Simulation summary

According to rev-vdW-DF2, a bilayer of GaSe-type Ga2SeTe (Se-Ga-Ga-Te from the bottom) in AbbA AbbA stacking (sites lettered from the bottom, anions in capitals) (remark: not checked against measurements) has a potential step (top vacuum minus bottom vacuum) of 716.0 mV.

According to B3LYP-D4/C-PCM, the second transition state in the aqueous cleavage of the In-O bond of In(OH)2(H2O)-OZn(OH)(H2O)2 (a cluster model of an oxide of In, Ga, Zn or Sn, such as IGZO or ITO) by oxalic acid (3 further explicit waters, etchant at 1 mol/L, a path on which the metal first binds the new group; at this point: In-O forms) has a magnitude of the unstable-mode frequency of 80 cm⁻¹ and an entering group–reaction centre–leaving group angle of 78 deg.